YGeS [P4/nmm]; HISS; calculated electronic band gap 0.00 eV
InSbSe2 [P4/mmm, tetragonal]; MACE-MPA-0 (machine-learned potential); compression modulus 41 GPa